Calculated properties

Within r2SCAN, LiAgO2 (space group I4122) is found to have a volume of 11.6 Å³/atom.